- MgFeF$_4$, (100) slab, about 10 Å thick ({110} on the underlying tetragonal axes): PBEsol unit-cell parameter a 3.025 Å, unit-cell parameter b 6.821 Å, ⟨d$_{NN}$⟩ 1.978 Å, thickness d from the bottommost to the topmost atom 9.222 Å
- Pb$_3$CdS$_4$ (R$\bar{3}$m, No. 166): PBEsol unit-cell parameter a 4.085 Å, unit-cell parameter c 39.94 Å, mass per unit volume 7.443 g cm⁻³, ⟨d$_{NN}$⟩ 2.862 Å, shortest interatomic distance 2.753 Å
- SrCuSb (P6$_3$/mmc, No. 194), Sc-for-Sr substitution, 25% Sc: r²SCAN unit-cell parameter a 4.475 Å, unit-cell parameter c 8.423 Å, mean distance between the dopant and its 12 nearest neighbours 3.006 Å, change in cell volume per atom -6.945 %
- rock-salt MgO: PBE unit-cell parameter a 4.254 Å, mass per unit volume 3.477 g cm⁻³, ⟨d$_{NN}$⟩ 2.127 Å, mean Mg–neighbor distance (6 nearest neighbors) 2.127 Å [lab value: a = 4.21 Å (face-centered cubic, single crystal), density = 3581 kg/m³ (periclase, X-ray density)]
- Ga$_2$PAs (Pm, No. 6): r²SCAN unit-cell parameter a 6.807 Å, unit-cell parameter b 3.930 Å, unit-cell parameter c 9.622 Å, mass per unit volume 4.748 g cm⁻³, ⟨d$_{NN}$⟩ 2.384 Å, conventional unit-cell parameter β 90.01 degrees
- Lu$_2$CoAl$_8$ (Cmmm, No. 65), Ti-for-Lu substitution, 1 in 6: PBEsol unit-cell parameter a 5.819 Å, unit-cell parameter b 5.827 Å, unit-cell parameter c 10.83 Å, mean distance between the dopant and its 12 nearest neighbours 2.863 Å, change in cell volume per atom -1.885 %
- CdZn$_4$Te$_3$Se$_2$ (Cm, No. 8): LDA unit-cell parameter a 7.222 Å, unit-cell parameter b 4.182 Å, unit-cell parameter c 17.37 Å, mass per unit volume 5.846 g cm⁻³, ⟨d$_{NN}$⟩ 2.521 Å, mean Te–neighbor distance (4 nearest neighbors) 2.627 Å
- Mg2SnSiN4 (I-4), Ga substituting for Mg (site 1 of 2), 1 in 8: PBEsol unit-cell parameter a 4.708 Å, unit-cell parameter c 8.822 Å, mean distance between the dopant and its 4 nearest neighbours 1.978 Å, change in cell volume per atom 0.163 %
- Y$_2$CdP$_2$Br$_2$ (R3m, No. 160), Se-for-Br substitution (3-fold site), 12.5% Se: r²SCAN unit-cell parameter a 8.207 Å, unit-cell parameter c 20.93 Å, mean distance between the dopant and its 3 nearest neighbours 2.861 Å, change in cell volume per atom -1.251 %
- Ti2CuAl (Pmmm): PBE unit-cell parameter a 2.909 Å, unit-cell parameter b 3.906 Å, unit-cell parameter c 5.365 Å
- TiSiC2 (P3m1): PBE unit-cell parameter a 3.249 Å, unit-cell parameter c 5.158 Å, mass per unit volume 3.521 g cm⁻³, ⟨d$_{NN}$⟩ 1.926 Å, shortest interatomic distance 1.889 Å
- zinc-blende AlP (F-43m): PBEsol unit-cell parameter a 5.471 Å, mass per unit volume 2.351 g cm⁻³, ⟨d$_{NN}$⟩ 2.369 Å, mean P–neighbor distance (4 nearest neighbors) 2.369 Å [lab value: a = 5.451 Å (sphalerite, 298 K), density = 2.401 g/cm³ (zincblende)]
- InGa$_3$S$_4$ (P3m1, No. 156), Cl-for-S substitution (site 1 of 4), 6.25% Cl: PBE+D3(BJ) unit-cell parameter a 3.672 Å, unit-cell parameter c 15.55 Å, mean distance between the dopant and its 3 nearest neighbours 2.598 Å, change in cell volume per atom 0.602 %
- Al$_2$SbAs (P$\bar{4}$m2, No. 115), Sn-for-Al substitution, 1 in 16: PBE unit-cell parameter a 4.264 Å, unit-cell parameter c 6.006 Å, mean distance between the dopant and its 4 nearest neighbours 2.802 Å, change in cell volume per atom 1.938 %
- Fe$_2$Co$_4$InSb (R$\bar{3}$m, No. 166), Sn-for-In substitution, 1 in 4: PBE unit-cell parameter a 4.245 Å, unit-cell parameter c 20.75 Å, mean distance between the dopant and its 14 nearest neighbours 2.764 Å, change in cell volume per atom 0.018 %
- Ba$_2$Bi$_2$O$_2$Se$_3$ (C2/m, No. 12): PBEsol unit-cell parameter a 13.93 Å, unit-cell parameter b 4.170 Å, unit-cell parameter c 9.761 Å
- stishovite (SiO$_2$) (P4$_2$/mnm, No. 136), P-for-O substitution, 1 in 16: PBEsol unit-cell parameter a 4.337 Å, unit-cell parameter c 2.735 Å, mean distance between the dopant and its 3 nearest neighbours 2.079 Å, change in cell volume per atom 8.887 %
- GeSi$_2$C$_2$Sn (I$\bar{4}$m2, No. 119): r²SCAN unit-cell parameter a 3.494 Å, unit-cell parameter c 15.18 Å
- HfZr (R$\bar{3}$m, No. 166): PBEsol unit-cell parameter a 3.140 Å, unit-cell parameter c 15.37 Å, mass per unit volume 10.24 g cm⁻³, ⟨d$_{NN}$⟩ 3.138 Å, shortest interatomic distance 3.138 Å
- SnPtSe4 (P-3m1), Cl substituting for Se (next to 3 Pt), 1 in 16: PBE+D3(BJ) unit-cell parameter a 3.812 Å, unit-cell parameter c 10.71 Å, mean distance between the dopant and its 3 nearest neighbours 2.573 Å, change in cell volume per atom -0.251 %
- BaPbZr$_2$O$_6$ (Pmm2, No. 25), Lu-for-Ba substitution, 1 in 4: PBE unit-cell parameter a 4.226 Å, unit-cell parameter b 8.458 Å, unit-cell parameter c 4.205 Å, mean distance between the dopant and its 12 nearest neighbours 2.856 Å, change in cell volume per atom -0.627 %
- MgZnO$_2$ (R3m, No. 160): PBE unit-cell parameter a 3.268 Å, unit-cell parameter c 31.91 Å
- SnGe (Pmma): PBE unit-cell parameter a 4.371 Å, unit-cell parameter b 4.393 Å, unit-cell parameter c 6.244 Å, mass per unit volume 5.300 g cm⁻³, ⟨d$_{NN}$⟩ 2.633 Å, minimum interatomic distance excluding H atoms 2.579 Å
- rhombohedral graphite (C) (R$\bar{3}$m, No. 166): rev-vdW-DF2 unit-cell parameter a 2.466 Å, unit-cell parameter c 9.980 Å [lab value: a = 2.456, c = 10.044 Å (β-graphite (rhombohedral, 3R))]